{"compound": "PdPt3Se8", "space_group": "R-3", "system": "+1.6% biaxial strain in the (0001) plane", "method": "r2SCAN", "(0001) out-of-plane strain [%]": -1.837}
{"compound": "h-BN", "system": "-3% equibiaxial strain in (0001)", "method": "r²SCAN+rVV10", "(0001) out-of-plane strain [%]": -0.676}
{"compound": "Mo15Sn2Se19", "space_group": "R-3c, #167", "system": "-3% equibiaxial strain in (0001)", "method": "r2SCAN", "(0001) out-of-plane strain [%]": 3.262}
{"compound": "SrPdCu4", "space_group": "P-6m2", "system": "+0.75% biaxial strain in the (0001) plane", "method": "r2SCAN", "(0001) out-of-plane strain [%]": -0.615}
{"compound": "Sb4SSe3Te2", "space_group": "R3m", "system": "-1% biaxial strain in the (0001) plane", "method": "HSE06+D3", "(0001) out-of-plane strain [%]": 1.056}
{"compound": "Mg2Ga2S5", "space_group": "P-3m1", "system": "-2% biaxial strain in the (0001) plane", "method": "HSE06+D3", "(0001) out-of-plane strain [%]": 1.067}
{"compound": "GeSi4C2", "space_group": "R3m, #160", "system": "+1.5% equibiaxial strain in (0001)", "method": "r2SCAN", "(0001) out-of-plane strain [%]": -0.725}
{"compound": "W2CoAl3", "space_group": "R-3m", "system": "+1.5% biaxial strain in the (0001) plane", "method": "r2SCAN", "(0001) out-of-plane strain [%]": -0.696}
{"compound": "Zr5CdPb3", "space_group": "P63/mcm, #193", "system": "+0.5% equibiaxial strain in (0001)", "method": "r2SCAN", "(0001) out-of-plane strain [%]": -0.258}
{"compound": "Cu2GaAlO4", "space_group": "P-3m1, #164", "system": "-0.8% equibiaxial strain in (0001)", "method": "r2SCAN", "(0001) out-of-plane strain [%]": 0.291}
{"compound": "In5AsSb4", "space_group": "R3m, #160", "system": "+4.5% equibiaxial strain in (0001)", "method": "r2SCAN", "(0001) out-of-plane strain [%]": -2.468}
{"compound": "SrLu2HfO6", "space_group": "R-3, #148", "system": "+1% equibiaxial strain in (0001)", "method": "HSE06", "(0001) out-of-plane strain [%]": -0.555}
{"compound": "CaMn2Sb2", "space_group": "P-3m1", "system": "+2% biaxial strain in the (0001) plane", "method": "PBEsol", "remark": "not the ground state", "(0001) out-of-plane strain [%]": -2.221}
{"compound": "Nb2Re2S5Te3", "space_group": "P3m1", "system": "+1% biaxial strain in the (0001) plane", "method": "r²SCAN+D3(BJ)", "(0001) out-of-plane strain [%]": -0.629}
{"compound": "Nb2SiC", "space_group": "P63/mmc, #194", "system": "+2% equibiaxial strain in (0001)", "method": "r2SCAN", "(0001) out-of-plane strain [%]": -1.960}
{"compound": "HfZr", "space_group": "P-6m2, #187", "system": "+3% equibiaxial strain in (0001)", "method": "r2SCAN", "(0001) out-of-plane strain [%]": -1.882}